Al3 Ca1 Li1 N4 (space group I4_1/a, tetragonal) by an independent-particle absorption spectrum (r2SCAN, shifted to HSE06's gap) -> 589 nm birefringence 0.054, refractive index at 589 nm 2.13, computed optical absorption edge minus bandgap 0.47 eV
Hg1 Nb1 O3 (space group P2_1/c, monoclinic) by an independent-particle absorption spectrum (r2SCAN, shifted to HSE06's gap) -> 589 nm birefringence 0.293, refractive index at 589 nm 2.53, computed optical absorption edge minus bandgap 0.69 eV
Ag1 F6 K1 Mg2 (space group P4/mmm, tetragonal) by an independent-particle absorption spectrum (r2SCAN, shifted to HSE06's gap) -> 589 nm birefringence 0.002, refractive index at 589 nm 1.49, computed optical absorption edge minus bandgap 0.84 eV
F3 In1 Mg1 (space group Pm-3m, cubic) by an independent-particle absorption spectrum (r2SCAN, shifted to HSE06's gap) -> 589 nm birefringence 0.000, refractive index at 589 nm 1.95, computed optical absorption edge minus bandgap 0.37 eV